| compound | space group | case | method | vacuum work function [eV] |
|---|---|---|---|---|
| thallium molybdenum selenide TlMo6Se8 | #148 | (01-12)-oriented surface | r2SCAN | 5.2 |
| potassium lanthanum antimonide KLa3Sb2 | #129 | (001)-oriented surface | PBE | 1.6 |
| Ba2ScRh3 | Immm | (001) surface | r2SCAN | 1.9 |
| Mg-Pt compound Mg2Pt | #139 | (001)-oriented surface | r2SCAN | 3.0 |
| Li-Ca-Hf-Sn compound LiCaHf2Sn2 | #115 | (111)-oriented surface | PBE | 3.4 |
| Ta6C2N | P-31m | (20-21) surface | r2SCAN | 3.6 |
| rock salt silver monoxide | - | (100)-oriented surface | r2SCAN | 4.9 |
| lanthanum actinium indium nitride La7Ac2In3N3 | #65 | (010)-oriented surface | PBE | 2.3 |
| Mo-Al compound MoAl12 | #204 | (111)-oriented surface | r2SCAN | 4.3 |
| Ba-Pd-Tl compound Ba3Pd2Tl | #164 | (11-20)-oriented surface | r2SCAN | 2.3 |
| ThAs2 (thorium diarsenide) | #129 | (110)-oriented surface | r2SCAN | 3.6 |
| Li-La-Ru compound LiLa2Ru | #225 | (331)-oriented surface | r2SCAN+rVV10 | 2.7 |
| L12 Zr3Al | - | (110)-oriented surface | PBE | 3.8 |
| Hf2Ge3Te | #63 | (010)-oriented surface | r2SCAN+rVV10 | 4.7 |
| Mg-Ni-Ga compound MgNi2Ga | #225 | (110)-oriented surface, nonmagnetic calculation | r2SCAN | 4.3 |
| ScSiTe | Cmcm | (010) surface | PBE | 5.1 |
| CsRhGe | P4/nmm | (001) surface | PBE | 1.6 |
| BaPd | Pm-3m | (110) surface | PBE | 2.4 |
| Y3H5Se | #129 | (001)-oriented surface | r2SCAN+rVV10 | 4.4 |
| Zr-Pt-Zn compound ZrPtZn2 | #225 | (110)-oriented surface | r2SCAN | 4.4 |
| barium lanthanum antimonide BaLa3Sb2 | #129 | (001)-oriented surface | PBE | 1.8 |
| nickel platinum germanide NiPtGe | #129 | (201)-oriented surface, nonmagnetic calculation | r2SCAN | 5.0 |
| osmium aluminum boride Os2AlB2 | #139 | (101)-oriented surface | PBE | 4.4 |
| B2 HfPt | - | (100)-oriented surface | PBE | 4.5 |